rutile TiO$_{2}$ (space group P4$_{2}$/mnm, tetragonal), copper on the titanium site, charge -1, spin 1, about D2h symmetry
functional: PBEsol on HSE06 geometries
net spin on all the Cu atoms: 0.90 electrons
net spin on all the O atoms: 1.02 electrons
net spin on all the Ti atoms: 0.08 electrons